DFT results

compound, space group, case, theory, remark, substitution energy [eV]
ordered Hg0.25Zn0.75Se, "P3m1, no. 156", "point defect Ga_Hg, on 1 of 4 sublattice sites", HSE06, -, 0.19
CoPdAu2In, "P3m1, no. 156", "point defect Mg_In, on 1 of 6 sublattice sites", PBEsol, -, -0.41
ZnAl2O4 spinel, -, "point defect Co_Zn, on 1 of 4 sublattice sites", r2SCAN, -, 1.21
GeSe2, "I-42d, no. 122", "point defect Co_Ge, on 1 of 10 sublattice sites", r2SCAN, -, 1.38
ordered Sn0.5Ge0.5, "R-3m, no. 166", "point defect Al_Sn (next to 4 Ge), on 1 of 16 sublattice sites", r2SCAN, -, -0.25
Co7Ge3Si, "P3m1, no. 156", "point defect Ni_Co (next to 6 Co, 2 Ge and 3 Si), on 1 of 21 sublattice sites", MACE-MPA-0 (machine-learned potential), -, -0.10
PtN2, "Pa-3, no. 205", "point defect Au_Pt, on 1 of 8 sublattice sites", LDA, doubtful: it includes the strain energy of another functional's geometry, 3.16
Nb2In, "I4/mmm, no. 139", "point defect Ta_Nb, on 1 of 18 sublattice sites", r2SCAN, -, 0.18